Computed values

HSE06 predicts that the (001) surface of Ir2In5 (C2/c) (11.4 Å film) has a theoretical band gap E<sub>g</sub> of 0.00 eV.
LDA gives CaMgAl (P-62m) (remark: doubtful) a near-Fermi-level density of states (DOS, window half-width ≈ 0.2 eV) of 0.588 states/eV per atom.
BEEF-vdW predicts that Ga substituting for Si (site 2 of 2) in monoclinic Sn<sub>3</sub>Si<sub>3</sub>N<sub>8</sub> (C2, #5) (1 in every 6 substituted) (remark: doubtful: it includes the strain energy of another functional's geometry) has a ΔE<sub>sub</sub> of 2.00 eV.
r2SCAN gives Ru substituting for Ir (site 2 of 2) in orthorhombic V<sub>3</sub>MnIr<sub>4</sub> (Cmmm, #65) (1 in every 16 substituted) (remark: doubtful) a ΔE<sub>sub</sub> of 0.63 eV.
r2SCAN-L gives a neutral Sc vacancy defect (8-fold site) in tetragonal Sc<sub>3</sub>Cu<sub>2</sub>Al (P4/mmm, #123) (simulation box of 24 atoms) a near-Fermi-level density of states (DOS, window half-width ≈ 0.4 eV) of 0.700 states/eV per atom.
PBEsol predicts that a neutral Si vacancy defect (next to 3 Co and 6 V) in hexagonal VCoSi (P-62m, #189) (simulation box of 27 atoms) has a near-Fermi-level density of states (DOS, window half-width ≈ 0.4 eV) of 1.070 states/eV per atom, a spin polarisation of the electronic states near the Fermi level of 11.29 % and a largest local magnetic moment (spin contribution) of 0.412 μ_B.
rev-vdW-DF2 predicts that a (1 0 0)-oriented tetragonal LaIr<sub>2</sub>B<sub>2</sub>C surface (I4/mmm, #139) (9.6 Å thick film) has an E<sub>vac</sub> − E<sub>F</sub> of 4.38 eV.
HSE06 gives a (1 0 0)-oriented orthorhombic CaLa<sub>2</sub>Pd surface (Pnma, #62) (11.1 Å thick film) a near-Fermi-level density of states (DOS, window half-width ≈ 0.2 eV) of 0.973 states/eV per atom.
r2SCAN predicts that monoclinic CsRbHOCl (Cm, #8) has a theoretical largest eigenvalue gap in the neighborhood of the Fermi level of 3.768 eV and a theoretical E<sub>LUMO</sub> − E<sub>HOMO</sub> of 3.768 eV.
LAK predicts that a neutral Se antisite on the Ag site (site 1 of 2) in orthorhombic MgAg<sub>2</sub>TeSe<sub>4</sub> (Imma, #74) (relative to the pure elements, supercell of 32 atoms) (remark: doubtful: it includes the strain energy of another functional's geometry) has a formation enthalpy of 1.04 eV.
PBEsol predicts that a neutral C antisite on the Ga site (next to 6 Ga and 6 Mo) in trigonal VMo<sub>3</sub>Ga<sub>2</sub>C<sub>2</sub> (P3m1, #156) (simulation box of 32 atoms) has a near-Fermi-level density of states (DOS, window half-width ≈ 0.4 eV) of 0.573 states/eV per atom.
HSE06 predicts that a (10-10)-oriented trigonal ScPd<sub>2</sub>AgGa<sub>2</sub> surface (P-3m1, #164) (7.6 Å thick film) has a near-Fermi-level density of states (DOS, window half-width ≈ 0.2 eV) of 0.473 states/eV per atom.